{"compound": "tetragonal BaN2", "space_group": "I4/mmm", "method": "HSE06", "calculated energy band gap [eV]": 0.8}